| Compound | Symmetry | Functional | Remark | Result | observed |
|---|---|---|---|---|---|
| cubic lithium silver chloride (LiAgCl2) | Fd-3m | HSE06 | - | computed smallest direct band-gap energy Eg,dir 4.12 eV | - |
| Fe4B6O13 | I-42m | r2SCAN+U, with HSE06's ε∞ | - | highest zone-centre phonon wavenumber with the longitudinal-optical (LO) correction 1165 cm-1; negative-permittivity bandwidth in the 770–1250 cm⁻¹ range 196 cm-1 | - |
| YbFe3NiSb12 | R-3 | r2SCAN | the magnetic order is undecided | total magnetic moment per atom 0.10 μB/atom | - |
| orthorhombic CaI2Cl4 | Imma | HSEsol | - | high-frequency dielectric constant 3.25; frequency of the lowest-lying optic mode at the zone centre -12 cm-1; highest zone-centre phonon wavenumber with the longitudinal-optical (LO) correction 304 cm-1 | - |
| triclinic cerium hafnium oxide (CeHf7O16) | P1 | r2SCAN | - | calculated density 9.92 g/cm^3; decomposition energy ΔEd (compound minus competing phases) 44 meV atom⁻¹; E_coh 7.66 eV/atom | - |
| Sc5S4Cl2 | R-3m | r2SCAN | - | total magnetic moment per atom 0.00 μB/atom | - |
| hexagonal aluminium | P63/mmc | r2SCAN | - | shear modulus μ 41 GPa; modulus of elasticity in tension 108 GPa | Al (fcc, Fm-3m): shear modulus = 25 GPa (298 K), Young's modulus = 70 GPa |
| rhombohedral yttrium telluride (Y3Te4) | R-3m | vdW-DF-cx | - | E_form -1.37 eV/atom | - |